Simulation summary

At the DFT-r2SCAN level, LaSb3O9 (P21/m) shows a shear modulus of 85 GPa and a Young's modulus of 212 GPa.
According to r2SCAN+U, triclinic Cr7ScBa8F40 (P1) has a shear modulus of 25 GPa and a Young's modulus of 64 GPa.
At the r2SCAN+U level, Cu2CoTeO6 (I212121) shows a shear modulus of 63 GPa and a Young's modulus of 167 GPa.
According to DFT-r2SCAN, orthorhombic Al2Mg10Ba (Fmmm) has a shear modulus of 29 GPa and a Young's modulus of 69 GPa.